Simulation summary

Task: estimate the vdW-DF-C09 result for ordered Al3Mo0.5W0.5Co2 in I4/mmm.
Answer: net magnetization 0.0 Bohr magnetons per atom

Q: What does SevenNet-l3i5 (machine-learned potential) give for Ca3Al3Si2NbO14 in P321?
A: The V/N is 12 Å^3/atom.

Q: What does DFT-LDA give for CoNiAgIr in Pmm2 (under uniaxial strain of +1% in the [010] direction, other dimensions fixed)?
A: The net magnetization is 0.6 Bohr magnetons per atom.

Q: What does r2SCAN meta-GGA give for SrLa2ZrO6 in R3?
A: The electron effective mass is 0.71 m_0.

Q: What does r2SCAN meta-GGA give for TaVAl in Imma?
A: The average DOS within approximately ±0.2 eV of the Fermi level is 0.724 states/eV per atom, the direction-averaged Drude plasma frequency is 3.811 eV and the orientationally averaged ρλ figure of merit is 12.66 10⁻¹⁶ Ω m².

Task: estimate the PET-OMat-S (machine-learned potential) result for ordered Cd0.5Zn0.5Se0.5Te0.5 in P3m1.
Answer: heat of formation -0.5 eV atom⁻¹

Task: estimate the r²SCAN+D3(BJ)-ATM result for AcCuOTe in P4/nmm.
Answer: static dielectric constant 17

Task: estimate the DFT (PBEsol) result for ZrTe2 in P21/m.
Answer: average DOS within approximately ±0.2 eV of the Fermi level 0.157 states/eV per atom

Task: estimate the HSE06 hybrid DFT result for TlCu3S2 in C2/m.
Answer: calculated energy gap 1.2 eV

Q: What does r2SCAN meta-GGA give for MgGe2S2Se in I4/mmm?
A: The heat of formation is -0.6 eV atom⁻¹.

Q: What does SCAN0 give for Na2MgH4 in I4/mmm (remark: doubtful: the cell isn't fully relaxed)?
A: The calculated energy gap is 5.6 eV.

Q: What does AM05 give for CsO2F2 in C2/m (in the RbO2F2 lattice) (remark: doubtful: it relaxed to a cell whose proportions differ from the given one's by over 8%)?
A: The lowest optical-branch frequency at the BZ center (negative for an imaginary mode) is -76.34 cm⁻¹.

Task: estimate the r²SCAN+SOC result for Ti3Au2Ga in P4/mmm.
Answer: heat of formation -0.5 eV atom⁻¹

Q: What does r²SCAN+SOC give for HfTiZnIn in P4mm?
A: The V/N is 18 Å^3/atom.

Q: What does r2SCAN meta-GGA give for beta-cristobalite-type GeO2 in I-42d (+2.4% [001] uniaxial strain)?
A: The calculated energy gap is 4.4 eV.
Experiment gives unstrained GeO2 (amorphous) an optical gap of 5.63 eV.

Q: What does HSE06 hybrid DFT give for SrInAlGe2 in P3m1?
A: The elastic stiffness c33 is 86.02 GPa, the elastic stiffness c44 is 25.69 GPa, the ν_H is 0.239, the polycrystalline P-wave velocity is 4.417 km s⁻¹, the transverse elastic wave velocity in the polycrystal is 2.586 km s⁻¹ and the Debye characteristic temperature from elastic data is 291.5 K.